O4SiSn (Pmn21, orthorhombic) by GGA-PBEsol → mean electronic dielectric constant ε∞ 4.074, zero-frequency electronic refractive index (directional average) 2.018